Within HSE06-D3(BJ)//r2SCAN+rVV10, the etch step (*Si)3Si• + SF4(g) → (*Si)3SiF + SF3(g) (the dangling bond taking F from SF4) on (111) surface of silicon with every outermost atom terminated by a single hydrogen atom (1.15 nm² supercell) (remark: not checked against measurements; its electronic state is in doubt) is found to have an energy of reaction from infinitely separated reactants to surface-bound products prior to desorption of -1.86 eV. Within B2GP-PLYP-D3(BJ)//ωB97X-D3(BJ), dissociative electron attachment to gas-phase SiHF2I yielding SiF2I⁻ + H (remark: not checked against measurements) is found to have a reaction threshold energy from thermochemistry at 0 K of 1.07 eV.